Calculated properties

DD-PBE0 on HSE06 geometries run on GaAs, H_i-Si_Ga, charge +1, spin 1/2, about C3v symmetry, nucleus: As with 4 Ga at 2.43 to 2.46 Å, 3.66 Å from the atom with the most spin, mean of 3 alike (remark: this charge is never the stable one) finished: quadrupole coupling eQVzz/h of ⁷⁵As = -6.59 MHz, net spin on the atom (in its Voronoi cell) = 0.022 electrons
hybrid DFT (HSE06) run on GaN, Sc_Ga-As_N, charge +2, spin 1, about Cs symmetry, nucleus: As with 3 Ga at 2.39 to 2.41 Å and 1 Sc at 2.52 Å, part of the defect and with the most spin finished: quadrupole coupling eQVzz/h of ⁷⁵As = -277 MHz, field-gradient asymmetry η = 0.02, net spin on the atom (in its Voronoi cell) = 0.820 electrons, net s spin on the atom (in its PAW sphere) = 0.005 electrons, net p spin on the atom (in its PAW sphere) = 0.499 electrons, net d spin on the atom (in its PAW sphere) = 0.004 electrons